{"compound": "amorphous InGaZnO_x (In/Ga/Zn molar ratio 5/1/6)", "system": "O atom (bonded to 1 In, 1 Ga and 1 Zn; 2.97 Å from the defect) at an O vacancy with one H 2.1 Å away (charge -1; as H on metal; the missing O was bonded to 2 In and 2 Zn; the metals nearest to the vacant site are In at 1.4 Å, Zn at 2.2 Å, Zn at 2.6 Å, Zn at 2.7 Å and In at 2.7 Å)", "method": "DFT-r2SCAN", "remark": "not checked against measurements; a learned potential made the glass; the structure isn't a minimum in HSE06; it may ionize in a larger cell; metals trap two of the electrons, and in HSE06 such forms are almost never as stable as charge +1; without the cell's charged background, about 0.2 eV higher per unit of positive charge; with the core hole its sign may differ", "initial-state O 1s binding-energy shift (relative to its element's mean in the defect-free film) [eV]": 0.39, "initial-state O 1s binding-energy shift (relative to the same atom without the defect) [eV]": -0.05}
{"compound": "fluorinated monoclinic HfO2(-111), with 18.3 F per nm²", "system": "ligand transfer F* + TiCl4 → Cl* + TiFCl3, which hands Cl to a top Hf atom (originally bonded to 5 F and 3 O; already with 2 Cl in place of as many F; already 2.8 Å from its original site), 1.31 nm² cell", "method": "RPBE//r2SCAN+rVV10", "remark": "not checked against measurements; the starting surface has a lower form; the surface is metastable, as it has a lower form", "energy of the most strongly bound state found (relative to the separated reactants) [eV]": -0.26, "reaction energy (from the most strongly bound state found to the separated products) [eV]": 0.86}